DFT results

HSE predicts that PdZn₇ in Fm3̄m has a theoretical bandgap of 0.00 eV.